| crystal | space group | method | mixing energy relative to In3GaSe4 and In3GaTe4 in the R3m structure [meV atom⁻¹] |
|---|---|---|---|
| In3GaTe2Se2 | Pm | rev-vdW-DF2 | 8.792 |